Relaxed structures from a DFT study of these cases:
- a layer of atomic O on the Al-terminated NiAl(100) surface; 10.6 O atoms/nm²
- subsurface interstitial O under the Al-terminated NiAl(100) surface
- inward diffusion of O at the Al-terminated NiAl(100) surface
- outward diffusion of O at the Al-terminated NiAl(100) surface
- the transition state for diffusion of O into the Al-terminated NiAl(100) surface

They can include metastable forms, forms that only their symmetry keeps from distorting, and reference structures, such as a clean host or a free molecule. Many lattices were held, and may come from another functional. Learned potentials proposed many of the starting structures, and made any amorphous part.

A slab (40 Al, 32 Ni and 7 O atoms), relaxed in rev-vdW-DF2 with the first 24 atoms held:
79
Lattice="8.1419 0 0 0 8.1419 0 0 0 25" pbc="T T F"
Al 2.035 0 5.5
Al 6.106 0 5.5
Al 0 2.035 5.5
Al 4.071 2.035 5.5
Al 2.035 4.071 5.5
Al 6.106 4.071 5.5
Al 0 6.106 5.5
Al 4.071 6.106 5.5
Ni 0 0 6.939
Ni 4.071 0 6.939
Ni 2.035 2.035 6.939
Ni 6.106 2.035 6.939
Ni 0 4.071 6.939
Ni 4.071 4.071 6.939
Ni 2.035 6.106 6.939
Ni 6.106 6.106 6.939
Al 2.035 0 8.379
Al 6.106 0 8.379
Al 0 2.035 8.379
Al 4.071 2.035 8.379
Al 2.035 4.071 8.379
Al 6.106 4.071 8.379
Al 0 6.106 8.379
Al 4.071 6.106 8.379
Ni 8.138 0.003 9.839
Ni 2.029 2.033 9.848
Ni 6.107 2.033 9.844
Ni 2.037 6.108 9.811
Ni 6.116 6.107 9.849
Ni 4.075 4.067 9.861
Ni 8.14 4.075 9.851
Ni 4.073 8.138 9.863
Al 6.114 0 11.278
Al 4.066 2.028 11.271
Al 8.137 2.035 11.28
Al 2.032 4.073 11.266
Al 6.111 4.073 11.276
Al 0.021 6.123 11.275
Al 4.08 6.1 11.267
Al 2.02 8.132 11.272
Ni 2.008 2.018 12.686
Ni 6.118 2.043 12.708
Ni 0.003 4.094 12.683
Ni 4.064 4.079 12.684
Ni 2.051 6.103 12.701
Ni 6.161 6.104 12.709
Ni 4.047 8.11 12.673
Ni 0.004 0.011 12.758
Al 6.102 0.001 14.128
Al 4.061 2.025 14.094
Al 1.996 4.082 14.144
Al 8.124 2.075 14.211
Al 6.101 4.069 14.179
Al 0.096 6.149 14.224
Al 4.089 6.082 14.161
Al 1.979 8.077 14.221
Ni 4.033 0.003 15.341
Ni 2.037 1.989 15.442
Ni 4.007 4.006 15.407
Ni 6.025 2.033 15.513
Ni 8.11 4.162 15.484
Ni 6.199 6.121 15.496
Ni 8.016 0.104 15.649
Ni 2.202 5.973 15.935
Al 5.902 8.01 17.127
Al 1.846 4.011 17.169
Al 4.541 5.52 17.181
Al 3.013 7.706 17.406
Al 4.446 2.735 17.472
Al 0.482 6.844 17.488
Al 1.067 1.615 17.641
O 5.7 1.531 17.662
Al 7.092 4.369 17.854
O 2.734 2.616 18.029
O 0.296 3.195 18.081
O 4.575 7.102 18.122
O 5.319 4.191 18.193
O 1.546 0.027 18.366
O 7.643 5.877 18.526

A slab (40 Al, 32 Ni and 7 O atoms), relaxed in rev-vdW-DF2 with the first 24 atoms held:
79
Lattice="8.1419 0 0 0 8.1419 0 0 0 25" pbc="T T F"
Al 2.035 0 5.5
Al 6.106 0 5.5
Al 0 2.035 5.5
Al 4.071 2.035 5.5
Al 2.035 4.071 5.5
Al 6.106 4.071 5.5
Al 0 6.106 5.5
Al 4.071 6.106 5.5
Ni 0 0 6.939
Ni 4.071 0 6.939
Ni 2.035 2.035 6.939
Ni 6.106 2.035 6.939
Ni 0 4.071 6.939
Ni 4.071 4.071 6.939
Ni 2.035 6.106 6.939
Ni 6.106 6.106 6.939
Al 2.035 0 8.379
Al 6.106 0 8.379
Al 0 2.035 8.379
Al 4.071 2.035 8.379
Al 2.035 4.071 8.379
Al 6.106 4.071 8.379
Al 0 6.106 8.379
Al 4.071 6.106 8.379
Ni 4.074 0.001 9.811
Ni 6.104 2.026 9.844
Ni 4.067 4.071 9.85
Ni 6.107 6.098 9.844
Ni 0.004 0 9.855
Ni 2.037 2.042 9.86
Ni 8.14 4.068 9.854
Ni 2.039 6.115 9.853
Al 2.056 0.018 11.274
Al 0.001 2.03 11.269
Al 4.069 2.027 11.273
Al 2.036 4.083 11.272
Al 6.094 4.056 11.27
Al 4.075 6.112 11.273
Al 8.14 6.108 11.272
Al 6.107 8.121 11.271
Ni 4.095 0.012 12.712
Ni 2.056 2.05 12.724
Ni 6.082 1.996 12.677
Ni 4.071 4.049 12.712
Ni 8.116 4.07 12.674
Ni 6.1 6.072 12.705
Ni 2.043 6.158 12.68
Ni 0.025 8.137 12.695
Al 8.093 2.036 14.102
Al 2.019 4.14 14.1
Al 4.075 6.133 14.142
Al 2.127 0.047 14.228
Al 6.067 4.024 14.189
Al 8.109 6.111 14.171
Al 6.12 8.101 14.165
Al 4.079 1.985 14.271
Ni 1.903 2.196 15.429
Ni 1.998 6.157 15.42
Ni 0.046 0.041 15.456
Ni 6.13 1.996 15.509
Ni 3.977 4.108 15.516
Ni 8.093 4.079 15.452
Ni 6.067 6.022 15.561
Ni 4.32 8.054 15.87
Al 4.013 6.043 17.033
Al 6.463 7.814 17.234
Al 2.935 1.11 17.301
Al 0.171 1.812 17.394
Al 2.293 3.899 17.443
Al 1.184 6.979 17.58
Al 7.303 4.812 17.684
Al 5.298 2.689 17.752
O 0.557 3.546 18.011
O 6.624 1.341 18.085
O 2.488 5.676 18.075
O 7.659 6.543 18.145
O 1.42 0.558 18.156
O 3.512 2.6 18.181
O 5.867 4.186 18.41

A slab (40 Al, 32 Ni and 7 O atoms), relaxed in rev-vdW-DF2 with the first 24 atoms held:
79
Lattice="8.1419 0 0 0 8.1419 0 0 0 25" pbc="T T F"
Al 2.035 0 5.5
Al 6.106 0 5.5
Al 0 2.035 5.5
Al 4.071 2.035 5.5
Al 2.035 4.071 5.5
Al 6.106 4.071 5.5
Al 0 6.106 5.5
Al 4.071 6.106 5.5
Ni 0 0 6.939
Ni 4.071 0 6.939
Ni 2.035 2.035 6.939
Ni 6.106 2.035 6.939
Ni 0 4.071 6.939
Ni 4.071 4.071 6.939
Ni 2.035 6.106 6.939
Ni 6.106 6.106 6.939
Al 2.035 0 8.379
Al 6.106 0 8.379
Al 0 2.035 8.379
Al 4.071 2.035 8.379
Al 2.035 4.071 8.379
Al 6.106 4.071 8.379
Al 0 6.106 8.379
Al 4.071 6.106 8.379
Ni 4.062 0.013 9.846
Ni 2.033 2.041 9.847
Ni 6.106 2.034 9.826
Ni 2.04 6.109 9.85
Ni 6.109 6.101 9.849
Ni 8.13 8.132 9.836
Ni 0.01 4.057 9.854
Ni 4.085 4.083 9.864
Al 2.012 0.012 11.27
Al 8.133 2.008 11.276
Al 4.071 2.06 11.275
Al 2.057 4.077 11.276
Al 6.134 4.055 11.277
Al 0.006 6.084 11.271
Al 4.08 6.137 11.278
Al 6.085 8.137 11.271
Ni 4.017 0.076 12.714
Ni 6.101 2.014 12.714
Ni 2.019 2.053 12.702
Ni 0.043 4.01 12.724
Ni 4.141 4.122 12.713
Ni 2.038 6.129 12.683
Ni 6.138 6.08 12.702
Ni 8.092 8.092 12.71
Al 2.093 4.091 14.135
Al 4.077 6.199 14.144
Al 6.058 8.132 14.125
Al 1.946 0.012 14.161
Al 8.103 1.949 14.199
Al 4.078 2.109 14.177
Al 6.191 4.005 14.205
Al 0.022 6.052 14.181
Ni 6.119 6.091 15.413
Ni 2.051 6.161 15.434
Ni 3.931 0.111 15.543
Ni 1.959 2.022 15.451
Ni 4.166 4.2 15.476
Ni 6.103 1.912 15.615
Ni 0.117 3.935 15.574
Ni 8.014 7.998 15.703
Al 2.239 4.003 16.968
Al 5.851 7.999 16.978
Al 4.473 2.485 17.242
Al 5.633 5.301 17.623
Al 0.532 6.451 17.578
Al 3.142 7.003 17.588
Al 1.373 1.414 17.862
Al 7.379 3.43 17.883
O 2.824 2.535 18.005
O 2.115 5.492 17.951
O 5.569 3.574 18.224
O 7.418 5.288 18.193
O 4.85 6.829 18.216
O 1.672 7.862 18.286
O 0.103 2.214 18.706

A slab (40 Al, 32 Ni and 7 O atoms), relaxed in rev-vdW-DF2 with the first 24 atoms held:
79
Lattice="8.1419 0 0 0 8.1419 0 0 0 25" pbc="T T F"
Al 2.035 0 5.5
Al 6.106 0 5.5
Al 0 2.035 5.5
Al 4.071 2.035 5.5
Al 2.035 4.071 5.5
Al 6.106 4.071 5.5
Al 0 6.106 5.5
Al 4.071 6.106 5.5
Ni 0 0 6.939
Ni 4.071 0 6.939
Ni 2.035 2.035 6.939
Ni 6.106 2.035 6.939
Ni 0 4.071 6.939
Ni 4.071 4.071 6.939
Ni 2.035 6.106 6.939
Ni 6.106 6.106 6.939
Al 2.035 0 8.379
Al 6.106 0 8.379
Al 0 2.035 8.379
Al 4.071 2.035 8.379
Al 2.035 4.071 8.379
Al 6.106 4.071 8.379
Al 0 6.106 8.379
Al 4.071 6.106 8.379
Ni 4.065 0.007 9.844
Ni 6.108 2.031 9.827
Ni 8.132 8.136 9.829
Ni 2.038 2.042 9.853
Ni 0.007 4.061 9.855
Ni 4.081 4.078 9.859
Ni 2.037 6.112 9.851
Ni 6.103 6.102 9.85
Al 2.016 0.015 11.269
Al 4.082 2.047 11.276
Al 8.139 2.015 11.275
Al 2.051 4.081 11.273
Al 6.126 4.052 11.275
Al 4.073 6.129 11.277
Al 8.136 6.094 11.269
Al 6.088 8.136 11.276
Ni 4.021 0.048 12.72
Ni 6.116 2.009 12.724
Ni 2.042 2.055 12.695
Ni 0.023 4.033 12.698
Ni 4.124 4.099 12.7
Ni 2.024 6.143 12.683
Ni 6.111 6.077 12.701
Ni 8.106 8.109 12.702
Al 2.091 4.11 14.122
Al 6.07 8.123 14.136
Al 1.949 0.021 14.187
Al 8.132 1.958 14.187
Al 4.117 2.083 14.183
Al 6.141 4.004 14.211
Al 8.136 6.097 14.167
Al 4.058 6.168 14.157
Ni 2.039 2.096 15.413
Ni 0.095 3.999 15.433
Ni 6.083 6.08 15.423
Ni 2.016 6.152 15.45
Ni 4.099 4.163 15.526
Ni 3.943 0.066 15.554
Ni 6.181 1.91 15.651
Ni 8.039 8.029 15.75
Al 5.856 7.956 16.995
Al 4.477 2.372 17.208
Al 1.956 3.661 17.38
Al 0.505 6.337 17.524
Al 1.451 1.174 17.644
Al 7.243 3.321 17.591
Al 5.571 5.242 17.641
Al 3.103 6.816 17.614
O 2.063 5.316 18.007
O 2.944 2.234 18.085
O 7.366 5.179 18.061
O 5.522 3.5 18.222
O 4.806 6.756 18.25
O 0.55 2.623 18.274
O 1.633 7.698 18.33

A slab (40 Al, 32 Ni and 7 O atoms), relaxed in rev-vdW-DF2 with the first 24 atoms held:
79
Lattice="8.1419 0 0 0 8.1419 0 0 0 25" pbc="T T F"
Al 2.035 0 5.5
Al 6.106 0 5.5
Al 0 2.035 5.5
Al 4.071 2.035 5.5
Al 2.035 4.071 5.5
Al 6.106 4.071 5.5
Al 0 6.106 5.5
Al 4.071 6.106 5.5
Ni 0 0 6.939
Ni 4.071 0 6.939
Ni 2.035 2.035 6.939
Ni 6.106 2.035 6.939
Ni 0 4.071 6.939
Ni 4.071 4.071 6.939
Ni 2.035 6.106 6.939
Ni 6.106 6.106 6.939
Al 2.035 0 8.379
Al 6.106 0 8.379
Al 0 2.035 8.379
Al 4.071 2.035 8.379
Al 2.035 4.071 8.379
Al 6.106 4.071 8.379
Al 0 6.106 8.379
Al 4.071 6.106 8.379
Ni 4.067 0.014 9.848
Ni 2.036 2.031 9.839
Ni 6.109 2.036 9.846
Ni 0.004 4.058 9.847
Ni 2.036 6.106 9.824
Ni 8.14 8.132 9.841
Ni 4.073 4.084 9.851
Ni 6.105 6.111 9.856
Al 6.101 0.006 11.272
Al 0.01 2.01 11.277
Al 4.068 2.066 11.274
Al 2.043 4.064 11.275
Al 6.114 4.07 11.268
Al 0.009 6.087 11.272
Al 4.057 6.144 11.274
Al 2.032 8.131 11.281
Ni 4.055 0.081 12.732
Ni 2.04 2.012 12.709
Ni 6.114 2.048 12.705
Ni 0.008 4.026 12.705
Ni 4.092 4.151 12.707
Ni 2.021 6.085 12.723
Ni 6.106 6.101 12.671
Ni 0.003 8.088 12.712
Al 6.108 0.015 14.106
Al 2.044 4.03 14.132
Al 0.002 1.999 14.175
Al 4.079 2.162 14.158
Al 6.136 4.041 14.188
Al 0.014 6.039 14.19
Al 4.016 6.206 14.162
Al 2.017 8.065 14.2
Ni 6.064 6.124 15.347
Ni 4.09 0.19 15.508
Ni 1.999 1.909 15.48
Ni 4.105 4.247 15.53
Ni 8.121 8.082 15.502
Ni 6.118 1.983 15.553
Ni 0.035 3.942 15.587
Ni 1.972 5.969 15.684
Al 2.083 3.907 16.911
Al 5.917 7.977 17.038
Al 4.349 2.395 17.147
Al 3.228 7.093 17.379
Al 5.545 5.23 17.538
Al 0.422 6.436 17.538
O 7.631 8.021 17.637
O 2.591 2.286 17.747
Al 7.295 3.372 17.887
Al 1.037 1.079 17.991
O 7.339 5.221 18.147
O 5.459 3.49 18.165
O 4.851 6.794 18.165
O 1.812 7.6 18.36
O 0.11 2.294 18.799

A slab (40 Al, 32 Ni and 7 O atoms), relaxed in rev-vdW-DF2 with the first 24 atoms held:
79
Lattice="8.1419 0 0 0 8.1419 0 0 0 25" pbc="T T F"
Al 2.035 0 5.5
Al 6.106 0 5.5
Al 0 2.035 5.5
Al 4.071 2.035 5.5
Al 2.035 4.071 5.5
Al 6.106 4.071 5.5
Al 0 6.106 5.5
Al 4.071 6.106 5.5
Ni 0 0 6.939
Ni 4.071 0 6.939
Ni 2.035 2.035 6.939
Ni 6.106 2.035 6.939
Ni 0 4.071 6.939
Ni 4.071 4.071 6.939
Ni 2.035 6.106 6.939
Ni 6.106 6.106 6.939
Al 2.035 0 8.379
Al 6.106 0 8.379
Al 0 2.035 8.379
Al 4.071 2.035 8.379
Al 2.035 4.071 8.379
Al 6.106 4.071 8.379
Al 0 6.106 8.379
Al 4.071 6.106 8.379
Ni 6.11 2.036 9.811
Ni 8.14 4.062 9.844
Ni 6.103 6.106 9.849
Ni 0 8.134 9.844
Ni 4.074 0.008 9.852
Ni 2.039 2.035 9.854
Ni 4.073 4.077 9.859
Ni 2.034 6.104 9.853
Al 2.034 0.001 11.271
Al 6.11 0.005 11.271
Al 0.001 2.016 11.269
Al 4.091 2.052 11.273
Al 2.037 4.066 11.268
Al 6.104 4.062 11.272
Al 4.071 6.118 11.27
Al 8.129 6.093 11.269
Ni 4.078 0.05 12.679
Ni 2.061 2.03 12.694
Ni 6.13 2.046 12.708
Ni 8.117 4.033 12.676
Ni 4.09 4.085 12.723
Ni 2.009 6.106 12.673
Ni 6.105 6.086 12.71
Ni 8.135 8.11 12.703
Al 6.11 0.027 14.141
Al 1.986 4.072 14.101
Al 4.054 6.175 14.101
Al 2.004 0.005 14.17
Al 0.012 1.997 14.164
Al 4.162 2.08 14.227
Al 8.101 6.064 14.187
Al 6.112 4.019 14.266
Ni 4.035 0.049 15.422
Ni 3.939 4.229 15.427
Ni 2.079 2.076 15.455
Ni 0.018 4.038 15.506
Ni 1.986 6.116 15.451
Ni 6.014 6.14 15.516
Ni 8.102 8.062 15.56
Ni 6.346 1.946 15.868
Al 6.052 8.073 17.036
Al 0.352 1.714 17.231
Al 4.967 3.146 17.303
Al 2.202 3.851 17.389
Al 4.321 5.937 17.437
Al 3.216 0.875 17.578
Al 7.323 4.736 17.74
Al 1.193 6.853 17.682
O 2.585 5.585 18.009
O 1.549 0.442 18.144
O 0.509 3.387 18.076
O 4.52 7.711 18.072
O 3.448 2.597 18.155
O 5.54 4.64 18.179
O 7.891 6.233 18.401

A slab (40 Al, 32 Ni and 7 O atoms), relaxed in rev-vdW-DF2 with the first 24 atoms held:
79
Lattice="8.1419 0 0 0 8.1419 0 0 0 25" pbc="T T F"
Al 2.035 0 5.5
Al 6.106 0 5.5
Al 0 2.035 5.5
Al 4.071 2.035 5.5
Al 2.035 4.071 5.5
Al 6.106 4.071 5.5
Al 0 6.106 5.5
Al 4.071 6.106 5.5
Ni 0 0 6.939
Ni 4.071 0 6.939
Ni 2.035 2.035 6.939
Ni 6.106 2.035 6.939
Ni 0 4.071 6.939
Ni 4.071 4.071 6.939
Ni 2.035 6.106 6.939
Ni 6.106 6.106 6.939
Al 2.035 0 8.379
Al 6.106 0 8.379
Al 0 2.035 8.379
Al 4.071 2.035 8.379
Al 2.035 4.071 8.379
Al 6.106 4.071 8.379
Al 0 6.106 8.379
Al 4.071 6.106 8.379
Ni 4.073 0.011 9.84
Ni 2.038 2.044 9.832
Ni 6.107 2.026 9.836
Ni 4.073 4.076 9.846
Ni -0.001 8.138 9.842
Ni 8.138 4.059 9.854
Ni 2.034 6.114 9.852
Ni 6.102 6.095 9.86
Al 2.04 0.024 11.272
Al 0.006 2.018 11.275
Al 4.073 2.055 11.276
Al 6.1 4.04 11.279
Al 2.036 4.08 11.274
Al 4.064 6.125 11.276
Al 8.138 6.092 11.273
Al 6.105 8.125 11.274
Ni 4.072 0.06 12.717
Ni 6.125 1.981 12.722
Ni 2.036 2.06 12.72
Ni 8.122 4.017 12.709
Ni 4.075 4.103 12.731
Ni 6.1 6.054 12.687
Ni 2.022 6.15 12.679
Ni 0.004 8.124 12.698
Al 2.014 4.09 14.11
Al 4.058 6.181 14.149
Al 6.11 8.099 14.149
Al 2.041 0.071 14.189
Al 0.023 2.001 14.222
Al 4.081 2.085 14.159
Al 6.111 3.971 14.203
Al 8.138 6.071 14.151
Ni 6.1 6.038 15.398
Ni 2.039 6.189 15.415
Ni 0.027 4.033 15.541
Ni 4.031 4.184 15.51
Ni 0.019 8.099 15.512
Ni 4.069 0.122 15.588
Ni 6.152 1.885 15.626
Ni 2.071 2.097 15.67
Al 2.056 4.157 16.903
Al 4.131 2.154 17.043
Al 5.867 7.763 17.144
Al 0.011 5.941 17.315
Al 5.199 4.984 17.555
Al 2.946 7.023 17.673
Al 6.932 3.066 17.816
O 7.578 7.598 17.886
Al 0.684 0.819 17.988
O 1.734 5.614 17.994
O 6.956 4.866 18.115
O 5.097 3.208 18.183
O 4.66 6.614 18.154
O 2.255 0.271 18.437
O 8.054 2.156 18.718

A slab (40 Al, 32 Ni and 7 O atoms), relaxed in rev-vdW-DF2 with the first 24 atoms held:
79
Lattice="8.1419 0 0 0 8.1419 0 0 0 25" pbc="T T F"
Al 2.035 0 5.5
Al 6.106 0 5.5
Al 0 2.035 5.5
Al 4.071 2.035 5.5
Al 2.035 4.071 5.5
Al 6.106 4.071 5.5
Al 0 6.106 5.5
Al 4.071 6.106 5.5
Ni 0 0 6.939
Ni 4.071 0 6.939
Ni 2.035 2.035 6.939
Ni 6.106 2.035 6.939
Ni 0 4.071 6.939
Ni 4.071 4.071 6.939
Ni 2.035 6.106 6.939
Ni 6.106 6.106 6.939
Al 2.035 0 8.379
Al 6.106 0 8.379
Al 0 2.035 8.379
Al 4.071 2.035 8.379
Al 2.035 4.071 8.379
Al 6.106 4.071 8.379
Al 0 6.106 8.379
Al 4.071 6.106 8.379
Ni 4.07 0.013 9.833
Ni 2.041 2.04 9.823
Ni 6.111 2.029 9.842
Ni 4.076 4.079 9.849
Ni -0.001 8.136 9.839
Ni 0 4.06 9.857
Ni 2.028 6.112 9.855
Ni 6.1 6.099 9.861
Al 2.034 0.019 11.275
Al 0.02 2.011 11.277
Al 4.079 2.06 11.275
Al 6.107 4.048 11.279
Al 2.043 4.07 11.272
Al 4.055 6.134 11.27
Al 8.129 6.094 11.278
Al 6.104 8.133 11.272
Ni 4.058 0.075 12.712
Ni 2.063 2.05 12.728
Ni 6.143 1.997 12.708
Ni 0.007 4.015 12.703
Ni 4.08 4.124 12.726
Ni 2.002 6.132 12.681
Ni 6.077 6.075 12.683
Ni 0 8.112 12.713
Al 2.028 4.065 14.135
Al 4.012 6.214 14.137
Al 6.087 8.115 14.14
Al 2.033 0.039 14.195
Al 0.071 1.992 14.214
Al 4.097 2.099 14.161
Al 6.128 3.989 14.186
Al 8.12 6.047 14.175
Ni 6.017 6.055 15.362
Ni 6.195 1.912 15.538
Ni 0.025 3.98 15.548
Ni 4.053 4.233 15.504
Ni 2.008 6.135 15.457
Ni 8.141 8.067 15.508
Ni 4.039 0.146 15.642
Ni 2.108 1.991 15.757
Al 2.052 4.041 16.928
Al 4.333 2.313 17.011
Al 5.825 7.823 17.112
Al 5.501 5.107 17.545
Al 3.052 6.776 17.642
Al 0.819 0.941 17.734
Al 7.284 3.294 17.827
O 7.507 7.825 17.752
Al 0.444 6.322 17.939
O 5.44 3.341 18.105
O 7.265 5.104 18.198
O 1.984 5.288 18.202
O 4.768 6.631 18.218
O 1.734 7.708 18.409
O 0.247 2.286 18.657

A slab (40 Al, 32 Ni and 7 O atoms), relaxed in rev-vdW-DF2 with the first 24 atoms held:
79
Lattice="8.1419 0 0 0 8.1419 0 0 0 25" pbc="T T F"
Al 2.035 0 5.5
Al 6.106 0 5.5
Al 0 2.035 5.5
Al 4.071 2.035 5.5
Al 2.035 4.071 5.5
Al 6.106 4.071 5.5
Al 0 6.106 5.5
Al 4.071 6.106 5.5
Ni 0 0 6.939
Ni 4.071 0 6.939
Ni 2.035 2.035 6.939
Ni 6.106 2.035 6.939
Ni 0 4.071 6.939
Ni 4.071 4.071 6.939
Ni 2.035 6.106 6.939
Ni 6.106 6.106 6.939
Al 2.035 0 8.379
Al 6.106 0 8.379
Al 0 2.035 8.379
Al 4.071 2.035 8.379
Al 2.035 4.071 8.379
Al 6.106 4.071 8.379
Al 0 6.106 8.379
Al 4.071 6.106 8.379
Ni 4.063 0.007 9.849
Ni 2.025 6.108 9.846
Ni 6.101 6.109 9.846
Ni 8.14 8.138 9.812
Ni 2.037 2.031 9.853
Ni 6.114 2.032 9.85
Ni 0.009 4.065 9.855
Ni 4.073 4.075 9.857
Al 2.014 0.001 11.277
Al 6.097 0 11.273
Al 0.017 2.014 11.276
Al 4.074 2.041 11.273
Al 2.045 4.062 11.274
Al 6.122 4.071 11.269
Al 4.058 6.126 11.269
Al 8.126 6.102 11.273
Ni 4.019 0.012 12.711
Ni 6.161 2.017 12.68
Ni 0.03 4.037 12.692
Ni 4.095 4.115 12.667
Ni 1.995 6.127 12.685
Ni 6.089 6.128 12.7
Ni 8.124 8.118 12.717
Ni 2.023 1.992 12.763
Al 4.125 2.061 14.072
Al 2.068 4.093 14.117
Al 6.158 4.085 14.13
Al 6.086 0.007 14.172
Al 8.124 6.111 14.176
Al 4.033 6.168 14.176
Al 0.034 1.928 14.271
Al 1.935 8.125 14.289
Ni 6.119 2.095 15.434
Ni 0.078 4.032 15.438
Ni 4.157 4.117 15.4
Ni 4.022 0.115 15.523
Ni 2.216 2.138 15.507
Ni 2.029 6.075 15.507
Ni 6.06 6.107 15.492
Ni 7.873 7.923 15.95
Al 4.174 2.138 17.089
Al 7.948 5.764 17.208
Al 5.745 7.967 17.267
Al 1.175 1.043 17.415
Al 1.909 3.833 17.399
Al 5.009 4.995 17.536
Al 7.069 2.852 17.573
Al 2.779 6.884 17.768
O 5.717 1.577 18.035
O 3.702 3.713 17.998
O 1.498 5.521 18.042
O 6.68 4.562 18.11
O 0.633 2.631 18.162
O 4.556 6.639 18.15
O 2.254 0.219 18.482

A slab (40 Al, 32 Ni and 7 O atoms), relaxed in rev-vdW-DF2 with the first 24 atoms held:
79
Lattice="8.1419 0 0 0 8.1419 0 0 0 25" pbc="T T F"
Al 2.035 0 5.5
Al 6.106 0 5.5
Al 0 2.035 5.5
Al 4.071 2.035 5.5
Al 2.035 4.071 5.5
Al 6.106 4.071 5.5
Al 0 6.106 5.5
Al 4.071 6.106 5.5
Ni 0 0 6.939
Ni 4.071 0 6.939
Ni 2.035 2.035 6.939
Ni 6.106 2.035 6.939
Ni 0 4.071 6.939
Ni 4.071 4.071 6.939
Ni 2.035 6.106 6.939
Ni 6.106 6.106 6.939
Al 2.035 0 8.379
Al 6.106 0 8.379
Al 0 2.035 8.379
Al 4.071 2.035 8.379
Al 2.035 4.071 8.379
Al 6.106 4.071 8.379
Al 0 6.106 8.379
Al 4.071 6.106 8.379
Ni 8.139 0.002 9.829
Ni 2.018 2.039 9.834
Ni 6.103 2.034 9.834
Ni 2.037 6.108 9.842
Ni 4.07 8.129 9.847
Ni 0.005 4.081 9.859
Ni 4.075 4.069 9.856
Ni 6.124 6.105 9.861
Al 6.105 0.004 11.267
Al 4.06 2.017 11.256
Al 8.118 2.048 11.273
Al 2.035 4.086 11.276
Al 6.123 4.06 11.276
Al 0.032 6.118 11.288
Al 4.079 6.098 11.271
Al 2.019 8.14 11.262
Ni 1.989 2.019 12.648
Ni 0.009 0.055 12.723
Ni 6.088 2.016 12.714
Ni 4.079 4.022 12.659
Ni 0.029 4.067 12.749
Ni 6.171 6.109 12.68
Ni 2.057 6.156 12.743
Ni 4.015 8.139 12.677
Al 4.01 2.012 14.143
Al 2.061 4.008 14.129
Al 6.111 4.057 14.132
Al 4.145 6.058 14.092
Al 6.099 8.128 14.09
Al 0.028 6.194 14.18
Al 1.948 0.138 14.307
Al 0.024 2.021 14.286
Ni 4.129 4.043 15.425
Ni 8.1 4.164 15.366
Ni 2.136 6.135 15.378
Ni 4.051 8.045 15.356
Ni 6.064 1.97 15.502
Ni 6.11 6.138 15.533
Ni 7.946 8.101 15.755
Ni 2.852 1.764 16.435
Al 2.22 4.012 16.924
Al 5.784 0.084 16.972
O 0.458 4.305 17.245
Al 4.775 2.754 17.334
O 2.388 5.771 17.472
Al 0.523 6.306 17.638
Al 3.074 7.496 17.581
Al 0.854 1.274 17.807
Al 5.722 5.695 17.902
O 4.782 7.202 18.277
O 5.636 3.916 18.411
O 1.411 7.799 18.391
Al 7.461 3.817 18.551
O 7.353 5.686 18.784
O 8.083 2.26 18.927

A slab (40 Al, 32 Ni and 7 O atoms), relaxed in rev-vdW-DF2 with the first 24 atoms held:
79
Lattice="8.1419 0 0 0 8.1419 0 0 0 25" pbc="T T F"
Al 2.035 0 5.5
Al 6.106 0 5.5
Al 0 2.035 5.5
Al 4.071 2.035 5.5
Al 2.035 4.071 5.5
Al 6.106 4.071 5.5
Al 0 6.106 5.5
Al 4.071 6.106 5.5
Ni 0 0 6.939
Ni 4.071 0 6.939
Ni 2.035 2.035 6.939
Ni 6.106 2.035 6.939
Ni 0 4.071 6.939
Ni 4.071 4.071 6.939
Ni 2.035 6.106 6.939
Ni 6.106 6.106 6.939
Al 2.035 0 8.379
Al 6.106 0 8.379
Al 0 2.035 8.379
Al 4.071 2.035 8.379
Al 2.035 4.071 8.379
Al 6.106 4.071 8.379
Al 0 6.106 8.379
Al 4.071 6.106 8.379
Ni 4.09 0.002 9.819
Ni 2.051 2.04 9.848
Ni 4.061 4.071 9.84
Ni 2.037 6.097 9.833
Ni 6.098 6.103 9.834
Ni 0.008 8.136 9.841
Ni 6.101 2.039 9.858
Ni 8.125 4.077 9.867
Al 0.015 2.032 11.255
Al 4.092 2.041 11.29
Al 2.03 4.074 11.278
Al 6.055 4.094 11.29
Al 4.07 6.104 11.275
Al 8.124 6.108 11.27
Al 2.073 8.133 11.253
Al 6.114 8.121 11.278
Ni 0.065 0.001 12.643
Ni 8.06 4.064 12.637
Ni 2.124 1.999 12.692
Ni 6.11 2.054 12.701
Ni 2.103 6.133 12.705
Ni 4.091 8.114 12.698
Ni 4.033 4.108 12.795
Ni 5.933 6.093 12.849
Al 0.032 6.122 14.01
Al 6.157 0.022 14.073
Al 0.053 2.004 14.073
Al 1.941 4.091 14.056
Al 4.133 1.936 14.227
Al 2.064 8.111 14.187
Al 5.988 4.091 14.251
Al 4.144 6.305 14.823
Ni 8.079 4.05 15.339
Ni 2.006 2.053 15.477
Ni 6.299 2.07 15.505
Ni 1.84 6.102 15.538
Ni 8.13 0.007 15.563
Ni 3.687 3.903 15.568
Ni 6.542 6.241 15.623
Ni 3.397 0.17 16.263
O 4.849 5.324 16.328
Al 5.8 0.075 16.716
Al 4.331 2.247 17.113
Al 1.649 3.765 17.06
Al 1.03 1.044 17.455
Al 7.074 3.404 17.542
Al 0.047 6.381 17.573
O 1.624 5.403 17.756
Al 5.179 5.15 18.12
Al 2.745 6.839 18.081
O 0.52 2.67 18.152
O 5.321 3.318 18.226
O 7.003 5.185 18.265
O 1.1 7.702 18.481
O 4.073 6.153 18.96
